Computed values

At the r2SCAN+rVV10 level, the clean RuO₂(110) surface with an adsorbed Ag_5 cluster (lowest form found, unreacted with the surface) (remark: this method missed its lab check; the slab's magnetism may be an artefact) shows a binding energy per atom relative to isolated adatoms (positive = bound) of 0.84 eV, a dissociation energy for loss of one atom as an isolated adatom of 1.03 eV, an energy per atom relative to the bulk metal of 0.62 eV, an average energy per atom needed to remove all atoms of the cluster from the surface to vacuum as free atoms of 2.55 eV and an E_frag (3 + 2 atoms, fragments adsorbed) of 0.86 eV.

According to LAK ΔSCF on r2SCAN geometries, a Zn atom (with a share of the trapped electrons; neighbours O at 2.01, 2.01 and 2.23 Å; nearest metal Ga at 2.49 Å; 1.6 Å from the defect) at an O vacancy (charge 0; the missing O was bonded to 2 Ga and 1 Zn; nearest metals Zn at 1.6 Å, Ga at 1.7 Å, Ga at 2.4 Å, Ga at 3.1 Å and Ga at 3.2 Å) in amorphous Ga-Zn oxide (Ga:Zn = 2:1) (remark: not checked against measurements; a learned potential made the glass) has a zinc 2p core-level binding energy minus its mean value in the film without defects of 0.34 eV.

At the HSE06 on r2SCAN geometries level, a Ga atom (bonded to 4 O; 3.90 Å from the defect) at an O vacancy (charge 0; the missing O was bonded to 2 Ga and 1 Zn; nearest metals Ga at 1.6 Å, Ga at 1.6 Å, Zn at 2.3 Å, Ga at 2.9 Å and Ga at 3.2 Å) in amorphous Ga-Zn oxide (Ga:Zn = 5:1) (remark: such values missed their lab check; a learned potential made the glass) shows a ⁷¹Ga QCC (C_Q) of -11.5 MHz.

According to HSE06-D3(BJ)//r2SCAN+rVV10 with a ωB97M-V cluster correction, the etch step (*N)2(*NH)SiH + HF(g) + HF(g) → (*N)2SiHF···*NH2 + HF(g) (HF adding across the Si-N back bond (to *NH), with a second HF as the proton's relay) on β-Si₃N₄(0001) with 6.0 × 10¹⁴ Si-H and 6.0 × 10¹⁴ NH cm⁻² (1.50 nm² cell) (remark: not checked against measurements) has a co-adsorption energy of the two reactant molecules (negative if bound) of -0.86 eV, an overall reaction energy (isolated reactants to isolated products) of 0.05 eV, a reaction energy before product desorption (relative to isolated reactants) of -0.44 eV and a desorption energy E_des of the volatile product of 0.49 eV.